(111) Zr2TiSi2 surface (P4/mbm) by r2SCAN meta-GGA → work function 4.08 eV
(100) Hf3Pt3CuInSn2 surface (Imm2) by r2SCAN meta-GGA → work function 4.37 eV
Co3Ir (P63/mmc), (20-21) surface by r2SCAN meta-GGA → work function 4.90 eV
(10-1) eta2-CuAl surface by RPBE → work function 4.28 eV
(001) ScMoGe surface (I4/mmm) by r2SCAN meta-GGA → work function 2.90 eV
(001) MnFe4Co2Al surface (Pmma) by r2SCAN meta-GGA → work function 3.77 eV
Ho2Ni2Pb (Cmmm), (010) surface, no spin by r2SCAN meta-GGA → work function 4.58 eV
VNi5 (P2/m), (001) surface by r2SCAN meta-GGA → work function 4.79 eV
(210) dinickel germanide surface (Pnma), ISPIN = 1 by r2SCAN meta-GGA → work function 4.87 eV
(151) ScPd5Au4 surface (Cmmm) by r2SCAN meta-GGA → work function 4.87 eV
(301) SrY9Ga2S8 surface (P2/m) by DFT (PBEsol) → work function 2.98 eV
(112) VAl2Ge surface (I4/mmm) by r2SCAN meta-GGA → work function 4.36 eV